First-principles data

When Ba2AlGe [P21/m] is calculated with r2SCAN, the elastic tensor component C11 is 44.7 GPa, the elastic tensor component C12 is 12.8 GPa, the elastic tensor component C13 is 18.0 GPa, the elastic tensor component C22 is 66.0 GPa, the elastic tensor component C23 is 15.1 GPa and the elastic tensor component C33 is 54.2 GPa.